First-principles data

compound, system, method, remark, initial-state O 1s core-level binding energy shift relative to the O average in the defect-free film [eV], "O 1s BE shift (initial state only, same atom, defective minus pristine) [eV]"
amorphous InGaZnO₄ quenched at 270 K/ps, "O atom (bonded to 3 In and 1 Ga; 2.91 Å from the defect) at an O vacancy (charge +2; the missing O was bonded to 2 In and 2 Zn; nearest metals In at 2.2 Å, In at 2.4 Å, Zn at 2.7 Å, Zn at 2.9 Å and Zn at 3.1 Å)", DFT-r2SCAN, "not checked against measurements; a learned potential made the glass; without the cell's charged background, about 0.2 eV higher per unit of positive charge; with the core hole its sign may differ", 1.03, 0.20